{"formula": "a-SiO2 with 4.1 OH/nm²", "case": "etch step (*O)3Si(OH) + HF(g) + HF(g) → (*O)2SiF(OH) + *OH + HF(g) (HF breaking the Si-O back bond, with a second HF as the proton's relay), Si site with initial Si–O bond lengths of 1.60, 1.63, 1.64 and 1.64 Å, cell area 1.45 nm²", "xc": "ωB97M-V//r²SCAN+rVV10 with a CCSD(T) cluster correction", "remark": "not checked against measurements; one patch of a glass that a learned potential made; one site of one small amorphous model; the surface is metastable, as it has a lower form", "total binding energy of the two co-adsorbed molecules before reaction (negative if bound) [eV]": -0.87, "ΔEr from isolated reactants to desorbed products [eV]": -0.97, "reaction energy to the adsorbed products, referenced to the separated reactants, excluding desorption [eV]": -1.19}
{"formula": "the reaction Al(CH3)* → Al* + CH3* on Ru(10-11)", "xc": "r²SCAN+rVV10//rev-vdW-DF2", "remark": "the same calculation in rev-vdW-DF2 missed its lab check", "reaction barrier measured from the adsorbed reactant [eV]": 0.61}
{"formula": "bare Cu(111) surface", "case": "reaction [C2H3O2]* + HfCp(NMe2)3 → NMe2* + [C2H3O2]Hf(C5H5)(NMe2)2* (HfCp(NMe2)3 = (cyclopentadienyl)tris(dimethylamido)hafnium) at a full inhibitor layer of acetic acid (bound by AcOH → C2H3O2* + ½ H2; 6.7 per nm²), A = 1.48 nm², P = 10 Pa", "xc": "transition-state theory on rev-vdW-DF2//r²SCAN+rVV10", "remark": "not checked against measurements; a surface atom is drawn up, over an unknown barrier; from a constrained structure, not a true saddle; the final products' energy is unknown; with estimated vibrations", "lg(r_net / s⁻¹) per site, competing pathways excluded, T = 150 °C": -27.9, "lg(r_net / s⁻¹) per site, competing pathways excluded, T = 250 °C": -23.1, "lg(r_net / s⁻¹) per site, competing pathways excluded, T = 350 °C": -19.7}
{"formula": "the gas-phase reaction TiF4(OH2) → TiF4 + H2O", "xc": "CCSD(T)//PBE0-D3(BJ)", "remark": "not checked against measurements", "bond dissociation enthalpy (BDE) at 298 K [kJ/mol]": 50.0}
{"formula": "elementary step MoO2Br2* + * → MoO2Br* + Br* on Mo(321)", "xc": "r²SCAN+rVV10//rev-vdW-DF2", "remark": "this method puts whole depositions too far uphill", "ΔE_rxn (species adsorbed separately) [eV]": -0.59}
{"formula": "hydroxylated α-Al2O3(0001), with 15.3 bridging OH per nm²", "case": "reaction OH* + MeSO3H → O3SMe* + H2O (surface group's replacement), 1.37 nm² cell", "xc": "rev-vdW-DF2//r²SCAN+rVV10", "remark": "not checked against measurements", "E_ads of the unreacted molecule (negative = bound) [eV]": -0.92, "reaction energy after desorption of the gaseous product, relative to the separated reactants [eV]": -0.62}
{"formula": "excess oxygen atom in a-W4N", "case": "single structural model, most stable position, neighboring tungsten atoms at 2.05, 2.06, 2.10 and 2.16 Å, no zero-point correction", "xc": "PBEsol on rescaled r²SCAN geometries", "remark": "not checked against measurements; a learned potential made the glass", "dissolution energy per atom from gaseous triplet O2 at the most stable site [eV]": -2.93}
{"formula": "reaction C6H6* → CHCHCHCHCHCH* on Co(0001)", "xc": "harmonic transition-state theory on RPBE//rev-vdW-DF2", "remark": "the reactant is unbound in this method, so this means little", "lg(k_fwd/s⁻¹) at 200 °C": 2.1, "lg(k_fwd/s⁻¹) at 300 °C": 3.9, "lg(k_fwd/s⁻¹) at 400 °C": 5.1}
{"formula": "amorphous InGaZnO4", "case": "O atom (bonded to 2 In and 2 Ga; 3.84 Å from the defect) at interstitial H (charge -1; as a hydroxyl; nearest metals Zn at 2.6 Å, Zn at 2.7 Å, In at 2.7 Å, In at 2.9 Å and Zn at 3.4 Å)", "xc": "HSE06 on r²SCAN geometries", "remark": "such values missed their lab check; a learned potential made the glass; it may ionize in a larger cell; metals trap two of the electrons, and in HSE06 such forms are almost never as stable as charge +1", "¹⁷O NMR quadrupolar coupling parameter C_Q [MHz]": 2.87}
{"formula": "gas-phase reaction TeH(NEt2) → TeH + NEt2", "xc": "ωB97M(2)//PBE0-D3(BJ)", "remark": "not checked against measurements; spin-orbit coupling is treated only roughly", "bond dissociation enthalpy (BDE) at 298 K [kJ/mol]": 171.0}
{"formula": "substitutional B on the Ta site in amorphous Ta50Si20N30", "case": "mean across local environments, one per site", "xc": "r²SCAN", "remark": "not checked against measurements; a learned potential made the glass; some hops differ from the host atom's; sites were chosen for an easy hop of the host's atom", "binding energy to a neighboring Ta vacancy (positive = attractive) [eV]": -0.08, "Q − Q_self for the vacancy hop, with Ta as the self-diffusing atom (barrier difference less binding) [eV]": -0.83}
{"formula": "otherwise clean germanium(001)-2×1 with one arsenic atom bonded to the first atom as its dimer partner", "case": "reaction Cl* + H* → HCl(g) (recombinative desorption) at neighbouring atoms of two dimers in one row (Ge-Cl and Ge-H), 2.56 nm² simulation cell", "xc": "HSE06-D3(BJ)//r²SCAN+rVV10", "remark": "not checked against measurements", "ΔE to the non-interacting products (reaction energy) [eV]": 2.01}
{"formula": "Mo(NMe2)4 adsorbed on amorphous Si2N2O with 1.7 NH2, 3.4 OH and 3.4 NH per nm²", "case": "not dissociated, surface concentration 0.85E14 cm-2", "xc": "r²SCAN+rVV10", "remark": "one small patch, and a learned potential made the glass; the surface is metastable, as it has a lower form", "minimum H-bond length, surface O-H···N (H···acceptor distance) [Å]": 1.87, "largest Mo-N bond length change, adsorbed minus free molecule [Å]": 0.027, "largest C-N bond length change, adsorbed minus free molecule [Å]": 0.010}
{"formula": "parallel-stacked bilayer GaS in the AbbA BccB configuration", "case": "notation starts at the bottom, capitals mark anions, subject to a perpendicular field D/ε0, positive when directed upward, structure kept fixed", "xc": "r²SCAN+rVV10", "remark": "not checked against measurements", "calculated band-gap energy at 2 V/nm [eV]": 2.240}
{"formula": "free pair of neutral oxygen and vanadium atoms", "case": "lowest-lying state found, central collision (b = 0), energy in the centre-of-mass frame", "xc": "scalar-relativistic PBE0", "remark": "not checked against measurements", "distance of closest approach at 1000 eV [Å]": 0.3651, "distance of closest approach at 3000 eV [Å]": 0.2257}
{"formula": "MoP", "sg": "P-6m2", "case": "free-standing 3.02 nm thick (0001) film, 19 atomic layers, both faces P-terminated, 300 K, current along [11-20], by projection on atomic spheres", "xc": "r²SCAN", "percentage of ballistic conductance due to states more than 75% localized within 5 Å of the surface [%]": 22}
{"formula": "H-terminated Si(110) except at the reaction site", "case": "reaction Sb(CH3)3(g) → Sb(CH3)2* + CH3* (dissociative adsorption) at two bonded surface atoms (bare Si and bare Si), 1.25 nm² simulation cell", "xc": "r²SCAN+rVV10", "d(Sb-Si) of the new bond, product [Å]": 2.66, "d(C-Si) of the new bond, product [Å]": 1.89}
{"formula": "Rh(CO)⁻ + CO⁺ ion-pair channel of gas-phase Rh(CO)2 under electron impact", "xc": "B2GP-PLYP-D3(BJ)//ωB97X-D3(BJ)", "remark": "not checked against measurements", "Eth (thermochemical, 0 K) [eV]": 14.05}
{"formula": "ZrB2 (zirconium boride)", "sg": "No. 191", "case": "tungsten-on-zirconium substitution, chemical potentials bounded by the elemental phases or spontaneous vacancy formation, competing compounds not considered", "xc": "RPBE on r²SCAN geometries", "remark": "not checked against measurements; may not be converged with the cell's size", "defect formation energy of dissolved W, Zr-rich chemical potentials, bulk W reference [eV]": 2.64, "defect formation energy of dissolved W, B-rich chemical potentials, bulk W reference [eV]": -0.34}
{"formula": "ionizing electron–WO2(NH2)2 collision producing WO2(NH2) + NH2⁺ + 2e in the gas phase", "xc": "r²SCAN-D4//ωB97X-D3(BJ)", "remark": "not checked against measurements", "Eth (thermochemical, 0 K) [eV]": 15.33}
{"formula": "rutile TiO2/SiO2 (100) superlattice", "case": "2 and 2 cation planes in turn, stress-free, space group Pmn21, the ideal rutile cell's axes", "xc": "PBEsol on r²SCAN+rVV10 geometries", "remark": "not checked against measurements", "mean Z*aa(O) [e]": -2.35, "mean O BEC along b [e]": -2.31, "site-averaged BEC of O along c [e]": -2.95}
{"formula": "a-Si3N4 surface bearing 4.3 NH2 groups and 4.3 NH groups per nm²", "case": "reaction Mo(CO)6 → Mo(CO)5* + CO at a full inhibitor layer of acetylacetone (enol) (bound by Hacac + NH2* → C5H7O2* + NH3; 3.4 per nm²), less one molecule per cell,, A = 1.16 nm², P = 10 Pa", "xc": "transition-state theory on HSE06-D3(BJ)//r²SCAN+rVV10", "remark": "not checked against measurements; from a constrained structure, not a true saddle; its edge-sharing tetrahedra may be unusually reactive; one patch of a glass that a learned potential made; the slab has a lower form; with estimated vibrations", "log10 of the rate constant from the adsorbed state in s⁻¹ at 250 °C": -7.8}
{"formula": "ring-C6 adsorbed on Si-terminated NbSi2(10-12)", "case": "ring-C6: a ring of bare carbon atoms", "xc": "rev-vdW-DF2", "remark": "the surface itself rearranges", "shortest C-Nb distance (adsorbate C, surface Nb) [Å]": 2.25, "shortest C-Si distance (adsorbate C, surface Si) [Å]": 1.86, "r_max(C–C), adsorbate-internal bonds [Å]": 1.47}
{"formula": "non-crystalline In–Ga–Zn oxide with [In]:[Ga]:[Zn] = 1:2:1", "case": "O atom (bonded to 3 Ga; 3.04 Å from the defect) at interstitial H (charge +1; as a hydroxyl; nearest metals Zn at 2.5 Å, Zn at 2.5 Å, Zn at 2.5 Å, Ga at 3.2 Å and Ga at 3.2 Å)", "xc": "r²SCAN", "remark": "not checked against measurements; a learned potential made the glass; without the cell's charged background, about 0.2 eV higher per unit of positive charge; with the core hole its sign may differ", "initial-state contribution to the O 1s binding energy shift from the average over O atoms in the defect-free film [eV]": 0.59, "initial-state chemical shift of the O 1s XPS binding energy from the same atom's defect-free value [eV]": 0.05}
{"formula": "hydroxylated monoclinic HfO2(-111) slab carrying 2.3 bridging and 2.3 terminal OH groups per square nanometer", "case": "band of the Hf-O stretch of OH bonded to two Hf (mixed with the skeletal bend at Hf bonded to three Cl and three O; one mode per cell) at the reacting site after the step O-H* + HfCl4 → O-HfCl3* + HCl, slab model with a cell area of 1.3 nm²", "xc": "rev-vdW-DF2", "remark": "the product may have lower forms", "mean bond distance of the stretching bonds [Å]": 2.159}
{"formula": "gaseous IF2", "case": "name: iodine difluoride", "xc": "PBE0-D3(BJ)//ωB97X-D3(BJ)", "remark": "not checked against measurements", "vertical IE [eV]": 11.02, "IP_ad [eV]": 9.96, "E(neutral) − E(anion) with both at the neutral equilibrium geometry [eV]": 3.36, "adiabatic electron affinity [eV]": 3.93, "vertical detachment energy of the anion [eV]": 4.06}
{"formula": "the reaction Ta(CH3O)(NH3)* → Ta(CH3OH)(NH2)* on N-terminated ε-TaN(10-11)", "xc": "r²SCAN+rVV10//rev-vdW-DF2", "remark": "this method puts whole depositions too far uphill", "ΔE_rxn (species adsorbed separately) [eV]": 0.57}
{"formula": "beta-Ga2O3", "sg": "C2/m", "case": "W on Ga's site, on the Ga site with 6 O neighbours at a mean 2.00 Å, net spin 2 μB at charge +1 and 3 μB at charge 0", "xc": "r²SCAN + one-dimensional multiphonon theory with HSE06 coupling", "remark": "one charge would lose its carrier to a band; from an extrapolated curve; other routes probably dominate; such values missed their lab check badly, and real capture can be far faster", "direct nonradiative multiphonon electron capture cross section at T = 300 K, initial charge state +1 [cm²]": 4.9e-19}
{"formula": "gas-phase reaction [Li(OH)]2 → 2 Li(OH)", "xc": "ωB97M-V//PBE0-D3(BJ)", "remark": "not checked against measurements", "dissociation enthalpy ΔH at 298 K [kJ/mol]": 254.2, "ΔG (298 K, 1 bar) [kJ/mol]": 212, "ΔG (500 K, 1 bar) [kJ/mol]": 183, "ΔG (700 K, 1 bar) [kJ/mol]": 155}
{"formula": "dissociation of CF2BrCF2Br⁻ into CF2BrCF2 and Br⁻ in the gas phase", "case": "parent molecule: 1,2-dibromotetrafluoroethane", "xc": "ωB97M-V//ωB97X-D3(BJ)", "remark": "not checked against measurements", "dissociation energy at 0 K [eV]": 0.82}
{"formula": "Sb substituted for Si at the (211) twin boundary of C11b-type MoSi2", "case": "0.85 nm² per solute atom", "xc": "GGA-PBEsol", "remark": "not checked against measurements", "ΔW_sep per solute atom (Rice-Wang), as-cleaved solute site, negative for embrittlement [eV]": -0.94}
{"formula": "the gas-phase dissociative electron attachment e⁻ + GeH2(NH3) → GeH2⁻ + NH3", "xc": "CCSD(T)//ωB97X-D3(BJ)", "remark": "not checked against measurements", "Eth (thermochemical, 0 K) [eV]": -0.19}